Computed values

We ran r2SCAN meta-GGA on ZrPd15Sn4 (space group P4/mmm) and found that its bare intraband plasma frequency ħω_p is 2.25 eV, its minimum principal-axis bare plasma energy ħω_p,min is 1.61 eV, its plasmonic figure of merit −ε′/ε″ at 633 nm is 0.18, its total solar absorptance of an opaque surface is 37 %, its visible light transmittance of a 10 nm film is 15 % and its width of the hyperbolic frequency range is 0.00 eV.
We ran r2SCAN meta-GGA on Ca2NiRh3Sb4 (space group P-4m2) and found that its bare intraband plasma frequency ħω_p is 4.30 eV, its minimum principal-axis bare plasma energy ħω_p,min is 3.00 eV, its energy of the lowest plasmon mode is 15.91 eV, its plasmonic figure of merit −ε′/ε″ at 633 nm is 0.38, its total solar absorptance of an opaque surface is 42 % and its visible light transmittance of a 10 nm film is 45 %.
When LaRh2In (space group P4/mmm) is calculated with r2SCAN meta-GGA, the bare intraband plasma frequency ħω_p is 3.05 eV, the minimum principal-axis bare plasma energy ħω_p,min is 2.98 eV, the energy of the lowest plasmon mode is 12.26 eV, the plasmonic figure of merit −ε′/ε″ at 633 nm is 0.10, the total solar absorptance of an opaque surface is 44 % and the visible light transmittance of a 10 nm film is 29 %.
When Sc4MgIn5 (space group P4/mmm) is calculated with r2SCAN meta-GGA, the bare intraband plasma frequency ħω_p is 4.03 eV, the minimum principal-axis bare plasma energy ħω_p,min is 3.47 eV, the energy of the lowest plasmon mode is 12.51 eV, the total solar absorptance of an opaque surface is 42 %, the visible light transmittance of a 10 nm film is 20 % and the width of the hyperbolic frequency range is 0.00 eV.
When AgAu7In2Sn2 (space group I4/mmm) is calculated with r2SCAN meta-GGA, the bare intraband plasma frequency ħω_p is 5.30 eV, the minimum principal-axis bare plasma energy ħω_p,min is 3.55 eV, the energy of the lowest plasmon mode is 9.69 eV, the plasmonic figure of merit −ε′/ε″ at 633 nm is 1.7, the total solar absorptance of an opaque surface is 20 % and the visible light transmittance of a 10 nm film is 26 %.
When Ta3NbFe2 (space group P4/mmm) is calculated with r2SCAN meta-GGA, the bare intraband plasma frequency ħω_p is 4.44 eV, the minimum principal-axis bare plasma energy ħω_p,min is 2.09 eV, the energy of the lowest plasmon mode is 21.07 eV, the plasmonic figure of merit −ε′/ε″ at 633 nm is 0.19, the total solar absorptance of an opaque surface is 36 % and the visible light transmittance of a 10 nm film is 21 %.
When Sr2Rh2Al (space group C2/c) is calculated with r2SCAN meta-GGA, the bare intraband plasma frequency ħω_p is 3.20 eV, the minimum principal-axis bare plasma energy ħω_p,min is 2.96 eV, the energy of the lowest plasmon mode is 9.78 eV, the total solar absorptance of an opaque surface is 48 %, the visible light transmittance of a 10 nm film is 29 % and the width of the hyperbolic frequency range is 0.00 eV.
When UCoGe (space group P63/mmc) is calculated with r2SCAN meta-GGA, the bare intraband plasma frequency ħω_p is 1.31 eV, the minimum principal-axis bare plasma energy ħω_p,min is 1.25 eV, the energy of the lowest plasmon mode is 15.97 eV, the total solar absorptance of an opaque surface is 46 %, the visible light transmittance of a 10 nm film is 19 % and the width of the hyperbolic frequency range is 0.00 eV.
We ran r2SCAN meta-GGA on Co7Pd (space group P-6m2) and found that its bare intraband plasma frequency ħω_p is 6.32 eV, its minimum principal-axis bare plasma energy ħω_p,min is 6.17 eV, its plasmonic figure of merit −ε′/ε″ at 633 nm is 0.29, its total solar absorptance of an opaque surface is 30 %, its visible light transmittance of a 10 nm film is 13 % and its width of the hyperbolic frequency range is 0.00 eV.
When Fe3Co (space group Cmme) is calculated with r2SCAN meta-GGA, the bare intraband plasma frequency ħω_p is 6.29 eV, the minimum principal-axis bare plasma energy ħω_p,min is 5.92 eV, the energy of the lowest plasmon mode is 7.04 eV, the plasmonic figure of merit −ε′/ε″ at 633 nm is 0.15, the total solar absorptance of an opaque surface is 36 % and the visible light transmittance of a 10 nm film is 25 %.
We ran r2SCAN meta-GGA on Pd7O8 (space group Pm-3) and found that its bare intraband plasma frequency ħω_p is 2.45 eV, its total solar absorptance of an opaque surface is 57 %, its visible light transmittance of a 10 nm film is 29 % and its interband ε2 averaged over 800–2500 nm is 10.
When ScHfCuZn (space group P4mm) is calculated with r2SCAN meta-GGA, the bare intraband plasma frequency ħω_p is 3.54 eV, the minimum principal-axis bare plasma energy ħω_p,min is 3.37 eV, the energy of the lowest plasmon mode is 13.86 eV, the total solar absorptance of an opaque surface is 47 %, the visible light transmittance of a 10 nm film is 30 % and the width of the hyperbolic frequency range is 0.00 eV.